DFT results

PET-OMat-S (machine-learned potential) run on PbSnCo4Mn2 (P4/mmm, tetragonal) finished: energy of mixing from MnCo2Sn and MnCo2Pb in the Fm-3m structure = 0.687 meV/atom